First-principles data

At the MACE-MPA-0 (machine-learned potential) level, monoclinic Zr2GeSi3N8 (space group #12) shows a Debye temperature derived from elastic moduli of 717.3 K.
At the r2SCAN meta-GGA level, orthorhombic NbVHf2N4 (space group #25) shows a cell volume per atom of 10.7 Å^3/atom.
At the DFT (PBEsol) level, a 2D form of AlB3N4 (remark: doubtful: the cell and its end members may not have kept one structure) shows an E_mix (reference: BN and AlN sheets of the same type) of 261.2 meV per atom.
According to rev-vdW-DF2, Br substituting for Te (site 3 of 3) in Mo4S4SeTe3 (space group P3m1) (1 in 9) has a ΔE_sub of 0.22 eV.
According to PBE0@PBE, a (110) slab of CsCl (thickness of about 8 Å, with substitution of the outermost Cs by Tl) has an electron affinity χ of 3.18 eV.
At the DFT (PBEsol) level, a (10-10) slab of Zr (thickness of about 11 Å, with substitution of the outermost Zr by Ti) shows a magnetic moment per atom of 0.30 μB per atom.
According to GLLB-SC, orthorhombic Zn2BeF6 (space group #21) (remark: doubtful) has a mh* (harmonic average over directions) of 3.102 m₀.
According to DFT-LDA, the (001) surface of TiCoSi (space group Pnma) (10.2 Å film) has a density of states within about 0.2 eV of the Fermi energy of 1.031 states/eV per atom.
At the DFT-LDA level, a silicon dopant on a phosphorus site (SiP) in rhombohedral AlInPSb (space group #160) (substitution level 1/7) (remark: doubtful) shows a ΔE_sub of 1.53 eV.
At the r2SCAN meta-GGA level, tetragonal AgSbTeSe (space group #119) shows a ΔEf of -0.08 eV/atom.
At the DFT (PBEsol) level, a fluorine dopant on a hydrogen site (FH) (next to 2 Ga, 2 H and 1 Zr) in monoclinic GaZrH3 (space group #15) (substitution level 1/18) (remark: doubtful) shows a cell parameter along the b axis of 10.72 Å.
According to PET-MAD-S 1.6 (machine-learned potential), a hafnium dopant on a niobium site (HfNb) in cubic NiNbSi (space group #216) (substitution level 1/8) has a ΔE_sub of -1.39 eV.